Simulation summary

Compound  Space group  Functional  Result
Nb$_{14}$PdPt  Cmmm, No. 65  r²SCAN  electric field gradient V$_{zz}$ at Pt 19.0 ×10²¹ V/m²; asymmetry parameter η of the Pt EFG tensor 0.43
BaAu$_2$Zn$_2$In  P$\bar{3}$m1, No. 164  r²SCAN  Au quadrupolar coupling magnitude 189 MHz; highest-frequency Au NQR line 94.3 MHz
Pd$_9$AuZn$_2$  P4/mmm, No. 123  r²SCAN  electric field gradient V$_{zz}$ at Au 1.30 ×10²¹ V/m²; asymmetry parameter η of the Au EFG tensor 0.00; Au quadrupolar coupling magnitude 17.2 MHz; highest-frequency Au NQR line 8.59 MHz
DyIrSi$_3$  I4mm, No. 107  r²SCAN  electric field gradient V$_{zz}$ at Ir -9.64 ×10²¹ V/m²; asymmetry parameter η of the Ir EFG tensor 0.00; Ir quadrupolar coupling magnitude 190 MHz; highest-frequency Ir NQR line 95.1 MHz
BaAu$_2$GeSe$_4$  I222, No. 23  r2SCAN+rVV10  Au quadrupolar coupling magnitude 519 MHz; highest-frequency Au NQR line 260 MHz; asymmetry parameter η of the Ge EFG tensor 0.26
copper tantalum sulfide (110) [P$\bar{4}$3m]/AlGaN$_2$ (100) [Pmc2$_1$] [wurtzite (11-20)] junction  -  r2SCAN+rVV10  work of separation per unit area 0.77 J m⁻²; dipole potential step across the interface 1.61 eV
Ba6AuAs  P-31c  r²SCAN  electric field gradient V$_{zz}$ at Au -1.88 ×10²¹ V/m²; asymmetry parameter η of the Au EFG tensor 0.00
C$_{18}$H$_{12}$MnN$_2$O$_4$  P$\bar{1}$, No. 2  r2SCAN + spin-orbit coupling  MAE/V 0.010 MJ/m³; magnetic anisotropy energy (MAE) 0.026 meV per magnetic atom
stibnite Sb$_2$S$_3$  -  HSE06 + spin-orbit coupling  Seebeck tensor component S$_{cc}$ at 900 K without doping 22 μV/K
disilicon dinitride oxide (100) [Cmc2$_1$]/magnesium bismuthate (101) [P4$_2$/mnm] junction  -  r2SCAN+rVV10  work of separation per unit area 3.28 J m⁻²; dipole potential step across the interface -0.15 eV
PbPtO4  C2/m  r2SCAN+rVV10 shifted to the HSE06 gap  threshold energy for direct absorption of 10 per micrometer 3.06 eV
Y$_2$PtGe$_2$  C2/m, No. 12  r²SCAN  electric field gradient V$_{zz}$ at Pt 19.0 ×10²¹ V/m²; asymmetry parameter η of the Pt EFG tensor 0.52